| Compound | Symmetry | System | Functional | Electron effective mass [m0] |
|---|---|---|---|---|
| AlBiO$_{3}$ | R3m | +1.5% (0001) biaxial strain | PBE+D3(BJ) | 0.32 |
| Mg$_{2}$SrN$_{2}$ | P4mm | - | LDA | 0.23 |
| PbZrO2Se | P4/mmm | - | r2SCAN | 0.16 |
| SnHfS$_{3}$Se | P3m1 | +2.4% strain along the [1$\bar{1}$00] axis, no transverse cell relaxation | optB88-vdW | 0.48 |